First-principles data

r²SCAN predicts that the (010) facet of HfTi2CrC4 (C2/m) (6.1 Å thick film) has a surface energy γ of 3.20 J/m2.
LDA gives the (110) facet of Mg2ZnS2Se (Cmc2_1) (6.0 Å thick film) a surface energy γ of 0.60 J/m2.